{"compound": "hafnium osmium silicide (HfOsSi)", "space_group": "#189", "method": "DFT-r2SCAN", "electrons per atom (filled shells, Hf 5d)": 3.1, "band centre from the Fermi level (filled shells, Hf 5d) [eV]": -3.26, "electrons per atom (filled shells, Os 5d)": 7.1, "band centre from the Fermi level (filled shells, Os 5d) [eV]": -3.11, "electrons per atom (filled shells, Si 3p)": 2.9, "band centre from the Fermi level (filled shells, Si 3p) [eV]": -4.30}
{"compound": "calcium iron ruthenium germanide (CaFeRuGe2)", "space_group": "#119", "method": "DFT-r2SCAN", "log moment slope with log volume": 0.50, "hydrostatic bulk modulus [GPa]": 106}